Computed values

orthorhombic La3B2N4 (100) surface [Immm], film thickness 5.4 Å by DFT (r2SCAN) → mean distance to the nearest neighbour 1.764 Å, distance between the film's outermost nuclei 3.950 Å, shortest distance between two atoms 1.343 Å
monoclinic Mg2Zn3S4Se (010) surface [Cm], film thickness 7.8 Å by hybrid DFT (HSE06) → mean distance to the nearest neighbour 2.328 Å, distance between the film's outermost nuclei 6.563 Å, shortest distance between two atoms 2.261 Å
rhombohedral TiAlN2 (11-20) surface [R-3m], film thickness 8.7 Å by DFT (r2SCAN) → mean distance to the nearest neighbour 1.992 Å, distance between the film's outermost nuclei 7.204 Å, shortest distance between two atoms 1.950 Å
trigonal Mn2AlO6 (10-10) surface [P-31m], film thickness 16.3 Å by DFT (r2SCAN) → mean distance to the nearest neighbour 1.823 Å, distance between the film's outermost nuclei 15.25 Å, shortest distance between two atoms 1.730 Å
trigonal BaSr2Ca4 (11-20) surface [P3m1], film thickness 6.0 Å by DFT (r2SCAN) → mean distance to the nearest neighbour 3.943 Å, distance between the film's outermost nuclei 4.960 Å, shortest distance between two atoms 3.734 Å
tetragonal Sr2TiO3F2 (100) surface [P4/nmm], film thickness 7.5 Å by hybrid DFT (HSE06) → mean distance to the nearest neighbour 2.113 Å, distance between the film's outermost nuclei 8.668 Å, shortest distance between two atoms 1.698 Å
monoclinic CoNi2 (110) surface [C2/c], film thickness 10.6 Å by DFT (r2SCAN) → mean distance to the nearest neighbour 2.400 Å, distance between the film's outermost nuclei 9.802 Å, shortest distance between two atoms 2.353 Å
tetragonal WPd2Ag (110) surface [P4/mmm], film thickness 3.9 Å by DFT (r2SCAN) → mean distance to the nearest neighbour 2.645 Å, distance between the film's outermost nuclei 1.998 Å, shortest distance between two atoms 2.552 Å
Pb3Sn2Se5 [R-3m], (11-20) surface, 8.5 Å film by DFT (r2SCAN) → mean distance to the nearest neighbour 2.797 Å, distance between the film's outermost nuclei 6.742 Å, shortest distance between two atoms 2.743 Å
Ag2In, (101)-cut slab, approximately 8 Å thick, {610} in cubic notation, with tin replacing the outermost indium by DFT-PBEsol → mean distance to the nearest neighbour 2.859 Å, height between the outermost atoms 7.550 Å, distance from a replaced site to the nearest atom of the rest of the film 2.873 Å
Ti4Fe2As3, (010)-cut slab, ~11 Å slab cut parallel to {10-10} of the hexagonal parent structure, with Hf occupying the outermost Ti sites by DFT-PBEsol → mean distance to the nearest neighbour 2.481 Å, height between the outermost atoms 10.14 Å, distance from a replaced site to the nearest atom of the rest of the film 2.770 Å
monoclinic KSmPdO3 (100) surface [C2/m], film thickness 6.3 Å by DFT-PBEsol → mean distance to the nearest neighbour 2.207 Å, distance between the film's outermost nuclei 4.035 Å, shortest distance between two atoms 1.963 Å
tetragonal CaBe2N2 (100) surface [I4/mcm], film thickness 11.1 Å by hybrid DFT (HSE06) → mean distance to the nearest neighbour 1.751 Å, distance between the film's outermost nuclei 9.975 Å, shortest distance between two atoms 1.505 Å
Ta4Pt [I4/m], (100) surface, 10.6 Å film by DFT (r2SCAN) → mean distance to the nearest neighbour 2.743 Å, distance between the film's outermost nuclei 9.649 Å, shortest distance between two atoms 2.685 Å
monoclinic Ti7Nb3 (010) surface [C2/m], film thickness 9.2 Å by DFT-PBEsol → mean distance to the nearest neighbour 2.650 Å, distance between the film's outermost nuclei 6.804 Å, shortest distance between two atoms 2.593 Å
ScNiSn, (100)-cut slab, ~10 Å thick, outermost Sn replaced by In by DFT-PBEsol → mean distance to the nearest neighbour 2.564 Å, height between the outermost atoms 10.10 Å, distance from a replaced site to the nearest atom of the rest of the film 2.538 Å